Computed values

Calculations on silver plumbite in C2/c ((010) biaxial strain, ε = +2.4%) with HSE06 yield a calculated minimum direct energy gap of 2.632 eV.

With MACE-MPA-0 (machine-learned potential), we obtain for AlC2MoTi2 in P3m1 a softest optical mode frequency at q = 0 (negative if unstable) of 59.75 cm-1.

Calculations on BiMgRb in P4/nmm with HSE06 yield a lattice parameter along the a axis of 4.972 Å, a cell length c of 8.756 Å, a D_calc of 4.890 g/cm^3, a mean NN distance of 3.260 Å and an average distance d_avg from Rb to the 9 nearest atoms of 3.869 Å.

Calculations on MgLa2GeO6 in R-3 (at 5 GPa) with WC yield a calculated minimum direct energy gap of 4.481 eV.

With r²SCAN, we obtain for Cd2InO8Sc3 in R-3m ((0001) plane strained biaxially by -3.6%, remaining dimensions unchanged) a softest optical mode frequency at q = 0 (negative if unstable) of 91.36 cm-1, a direction-averaged optical dielectric constant of 4.165, a zero-frequency electronic refractive index (directional average) of 2.041 and an optical birefringence (extraordinary minus ordinary) of 0.039.

With PBEsol, we obtain for Cr5Re in P2/m (remark: doubtful: it relaxed to a cell whose proportions differ from the given one's by over 8%) a total magnetic moment per atom of 0.01 μB/atom.

With HSE06, we obtain for Li3NbS4 in P-43m a calculated minimum direct energy gap of 4.096 eV.

With r²SCAN, we obtain for CoCuNi in Imm2 a total magnetic moment per atom of 0.86 μB/atom.

With PET-MAD-S 1.6 (machine-learned potential), we obtain for As2Mg in I4122 (P = 3 GPa) an average κL at room temperature of 5.244 W m-1 K-1, a κph(300 K) perpendicular to the c axis of 4.539 W m-1 K-1, a c-axis phonon thermal conductivity κph at room temperature of 6.653 W m-1 K-1 and a directionally averaged lattice thermal conductivity at room temperature without isotope scattering of 5.277 W m-1 K-1.

Calculations on CuGaZr in F-43m with PBEsol yield an isotropic Poisson ratio (VRH) of 0.279, an aggregate compressional wave velocity VP of 5.419 km s⁻¹, a vt (polycrystal) of 3.002 km s⁻¹ and a θD^el of 385.4 K.

With LDA, we obtain for Cd2HgMgTe4 in Cm a volume per atom of 32.5 A^3/atom.

With r²SCAN, we obtain for NiPdSi in P42/mmc (remark: without LO-TO splitting) a highest Γ-point phonon frequency of 402 cm-1.